Simulation summary

formula & case & method & remark & O projectile depth at deepest penetration (from the topmost host atom, positive downward) [Å] & minimum over time of the distance from the projectile to the nearest F atom [Å] & minimum over time of the distance from the projectile to the nearest H atom [Å] & minimum over time of the distance from the projectile to the nearest N atom [Å] & minimum over time of the distance from the projectile to the nearest Si atom [Å] \\
\hline
rearranged form of amorphous Si3N4 with F and NH & one impact of a neutral 5 eV O atom, incident along the normal, on a line that passes 1.77 Å from H 0.7 Å above the top and 1.30 Å from N at the top, slab at 0 K & r2SCAN molecular dynamics & one trajectory, not a mean; a learned potential made the glass & 0.18 & 2.88 & 1.72 & 1.39 & 1.39 \\